Simulation summary

With DFT-LDA, we obtain for Al8YRb in C2/m ((010) in-plane biaxial strain of +0.5%) a longest distance from Rb to its first shell of neighbours of 4.331 Å and a strain normal to the (010) plane of -0.434 %. With GGA-PBEsol, we obtain for NaRbH2O2 in Pm (under uniaxial strain of -3% in the [001] direction) a longest distance from Rb to its first shell of neighbours of 3.391 Å and a mean transverse strain of 0.321 %. With GGA-PBE, we obtain for Li4RbCsCl6 in C2/m ((001) in-plane biaxial strain of +1%) a longest distance from Rb to its first shell of neighbours of 4.487 Å and a strain normal to the (001) plane of -0.446 %. With GGA-PBEsol, we obtain for ordered Cs0.5Rb1.5Se3 in Cm ((001) in-plane biaxial strain of -4.5%) a longest distance from Rb to its first shell of neighbours of 4.187 Å and a strain normal to the (001) plane of 5.311 %. With GGA-PBE, we obtain for ordered Cs0.75Rb0.25F in Cmmm (under uniaxial strain of -0.75% in the [100] direction) a longest distance from Rb to its first shell of neighbours of 2.958 Å and a mean transverse strain of 0.232 %. With r²SCAN, we obtain for RbC8 in Fddd (at 4 GPa) a longest distance from Rb to its first shell of neighbours of 3.053 Å and a change in volume of -6.361 %. With GGA-PBE, we obtain for PtRb2S2 in Immm (under uniaxial strain of -1.2% in the [100] direction) a longest distance from Rb to its first shell of neighbours of 4.284 Å and a mean transverse strain of 0.325 %. Calculations on SnRb4O4 in P-1 with GGA-PBE yield a longest distance from Rb to its first shell of neighbours of 3.284 Å. With GGA-PBEsol, we obtain for AlRbPBr in Cc ((100) in-plane biaxial strain of +0.5%) a longest distance from Rb to its first shell of neighbours of 3.853 Å and a strain normal to the (100) plane of -0.470 %. Calculations on FeRbTe2 in C2/c ((100) in-plane biaxial strain of +1.5%) with GGA-PBE yield a longest distance from Rb to its first shell of neighbours of 3.959 Å and a strain normal to the (100) plane of -1.811 %. With DFT-LDA, we obtain for Cr2Rb2O7 in C2/c (under uniaxial strain of +3% in the [010] direction) a longest distance from Rb to its first shell of neighbours of 3.074 Å and a mean transverse strain of -0.468 %.